First-principles data

compound & system & theory & remark & harmonic band position averaged over modes with intensities as weights [cm^-1] \\
\hline
a-SiO2 terminated by OH at an areal density of 4.1 nm⁻² & band of the O-H stretch of OH bonded to Si (2 modes per cell) at the reacting site after the step O-H* + O-Ru(C5H5)* → (O)2Ru* + CpH (earlier: RuCp2 binds at O-H and loses Cp as CpH), 1.5 nm² surface cell & rev-vdW-DF2 & such values missed their lab check in r2SCAN+rVV10; one small patch, and a learned potential made the glass; the product may have lower forms & 3713 \\